Computed values

Formula & Symmetry & Functional & ⟨q$_{Bader}$⟩(Mg) [e] & ⟨q$_{Bader}$⟩(Rh) [e] & ⟨q$_{Bader}$⟩(Bi) [e] \\
\hline
MgRh$_{2}$Bi$_{2}$ intermetallic & Pmmn & r2SCAN & 1.60 & -0.97 & 0.17 \\